Calculated properties

Calculations on the reaction Co(SiH3)(CO)3(g) + e⁻ → Co(CO)3⁺(g) + SiH3(g) + 2e⁻ with ωB97M-V//ωB97X-D3(BJ) (remark: not checked against measurements; far from the other functionals; the double hybrid and the other functionals disagree) yield a thermochemical threshold Eth(0 K) of 8.85 eV. With ωB97M-V//ωB97X-D3(BJ), we obtain for the gas-phase ion-pair formation e⁻ + GeMe2(NMe2) → GeMe2⁺ + NMe2⁻ + e⁻ (remark: not checked against measurements) a thermochemical threshold Eth(0 K) of 9.31 eV. Calculations on the gas-phase ion-pair formation e⁻ + ZrEt → Zr⁺ + C2H5⁻ + e⁻ with CCSD(T)//ωB97X-D3(BJ) (remark: not checked against measurements; a ground state's spin is unsure; an atom's spin-orbit lowering may be too small) yield a thermochemical threshold Eth(0 K) of 9.24 eV. With r2SCAN-D4//ωB97X-D3(BJ), we obtain for the gas-phase dissociative ionization e⁻ + ZrCl4(py) → ZrCl4⁺ + pyridine + 2 e⁻ (py: pyridine) (remark: not checked against measurements) a thermochemical threshold Eth(0 K) of 12.01 eV. With B2GP-PLYP-D3(BJ)//ωB97X-D3(BJ), we obtain for the gas-phase dissociative ionization e⁻ + CH2NMe2 → CH3N(CH)CH3 + H⁺ + 2 e⁻ (parent molecule: dimethylaminomethyl radical) (remark: not checked against measurements) a thermochemical threshold Eth(0 K) of 16.59 eV. Calculations on electron-impact cracking of TiBr3 gas to TiBr2⁺ + Br + 2e⁻ with PBE0-D3(BJ)//ωB97X-D3(BJ) (remark: not checked against measurements) yield a thermochemical threshold Eth(0 K) of 11.73 eV. With r2SCAN-D4//ωB97X-D3(BJ), we obtain for the gas-phase dissociative ionization e⁻ + AuMe2(PMe3) → AuMe(PMe3) + CH3⁺ + 2 e⁻ (remark: not checked against measurements) a thermochemical threshold Eth(0 K) of 10.39 eV. With r2SCAN-D4//ωB97X-D3(BJ), we obtain for the gas-phase dissociative ionization e⁻ + Ta(allyl)Cl4 → Ta(allyl)Cl3 + Cl⁺ + 2 e⁻ (remark: not checked against measurements) a thermochemical threshold Eth(0 K) of 16.41 eV. With ωB97M-V//ωB97X-D3(BJ), we obtain for the gas-phase ion-pair formation e⁻ + Cr(acac)3 → Cr(acac)2⁺ + acac⁻ + e⁻ (acac: acetylacetonato) (remark: not checked against measurements) a thermochemical threshold Eth(0 K) of 7.13 eV. With ωB97M-V//ωB97X-D3(BJ), we obtain for the gas-phase dissociative ionization e⁻ + GeMe3I → GeMe2I⁺ + CH3 + 2 e⁻ (remark: not checked against measurements) a thermochemical threshold Eth(0 K) of 10.10 eV. Calculations on the gas-phase dissociative ionization e⁻ + SnMe2(NH2) → SnMe(NH2) + CH3⁺ + 2 e⁻ with CCSD(T)//ωB97X-D3(BJ) (remark: not checked against measurements) yield a thermochemical threshold Eth(0 K) of 11.00 eV. Calculations on the gas-phase dissociative ionization e⁻ + SiCl2(py) → SiCl(py) + Cl⁺ + 2 e⁻ (py: pyridine) with ωB97M-V//ωB97X-D3(BJ) (remark: not checked against measurements) yield a thermochemical threshold Eth(0 K) of 17.17 eV. Calculations on the capture of a free electron by vapor-phase MoO(OH) with dissociation to MoO⁻ + OH with ωB97M-V//ωB97X-D3(BJ) (remark: not checked against measurements; a ground state's spin is unsure) yield a thermochemical threshold Eth(0 K) of 3.77 eV. Calculations on the gas-phase dissociative electron attachment e⁻ + SiCl(NMe2) → SiCl⁻ + NMe2 with B2GP-PLYP-D3(BJ)//ωB97X-D3(BJ) (remark: not checked against measurements) yield a thermochemical threshold Eth(0 K) of 2.89 eV. With B2GP-PLYP-D3(BJ)//ωB97X-D3(BJ), we obtain for the process C2H5F(g) + e⁻ → CH3CHF(g) + H⁺(g) + 2e⁻ (parent molecule: fluoroethane) (remark: this method's mean absolute error is over its lab check's limit) a thermochemical threshold Eth(0 K) of 17.68 eV. With ωB97M-V//ωB97X-D3(BJ), we obtain for electron-impact cracking of C2HF5 gas to CHF2CF2⁺ + F + 2e⁻ (parent molecule: pentafluoroethane) a thermochemical threshold Eth(0 K) of 14.19 eV. Calculations on the gas-phase ion-pair formation e⁻ + SbO(OH) → Sb(OH)⁺ + O⁻ + e⁻ with ωB97M-V//ωB97X-D3(BJ) (remark: not checked against measurements) yield a thermochemical threshold Eth(0 K) of 11.17 eV. Calculations on the gas-phase ion-pair formation e⁻ + GeH(OMe) → GeH⁻ + OCH3⁺ (rearranged) + e⁻ with PBE0-D3(BJ)//ωB97X-D3(BJ) (remark: not checked against measurements) yield a thermochemical threshold Eth(0 K) of 9.75 eV. Calculations on SiCl3⁻ formation from Sn(SiCl3)Cl3 by gas-phase DEA with loss of neutral SnCl3 with ωB97M-V//ωB97X-D3(BJ) (remark: not checked against measurements) yield a thermochemical threshold Eth(0 K) of -0.39 eV. Calculations on the formation of the ReO2Cl2⁺/Cl⁻ ion pair in electron collisions with free ReO2Cl3 molecules with r2SCAN-D4//ωB97X-D3(BJ) (remark: not checked against measurements) yield a thermochemical threshold Eth(0 K) of 7.25 eV. Calculations on the formation of the NO2⁺/O⁻ ion pair in electron collisions with free NO3 molecules (parent molecule: the neutral radical of the nitrato ligand) with r2SCAN-D4//ωB97X-D3(BJ) (remark: not checked against measurements) yield a thermochemical threshold Eth(0 K) of 10.63 eV. Calculations on the gas-phase dissociative electron attachment e⁻ + Nb(OMe) → Nb⁻ + OCH3 with r2SCAN-D4//ωB97X-D3(BJ) (remark: not checked against measurements; an atom's spin-orbit lowering may be too small) yield a thermochemical threshold Eth(0 K) of 3.61 eV. With CCSD(T)//ωB97X-D3(BJ), we obtain for the gas-phase dissociative electron attachment e⁻ + Sn(OH)3 → Sn(OH)2 + OH⁻ (remark: not checked against measurements) a thermochemical threshold Eth(0 K) of -0.01 eV. Calculations on the gas-phase dissociative ionization e⁻ + InCl2(OSiMe3) → InCl(OSiMe3) + Cl⁺ + 2 e⁻ with B2GP-PLYP-D3(BJ)//ωB97X-D3(BJ) (remark: not checked against measurements) yield a thermochemical threshold Eth(0 K) of 16.58 eV.